First-principles data

a parallel bilayer of InSe in AbbA AbbA stacking (under 0.5 GPa of vertical compressive stress, atomic planes lettered upward, capitals mark anions) was studied in HSE06-D3(BJ) on r²SCAN+rVV10 geometries (remark: not checked against measurements; sensitive to the layer spacing, which this method didn't relax), where its energy (enthalpy) relative to AbbA BccB stacking equals 169.26 meV per unit cell.